According to HSE, tetragonal Sc2RuBi intermetallic in P4/mmm, no. 123 has a N(E) within ~0.4 eV of E_F of 0.263 states/eV per atom.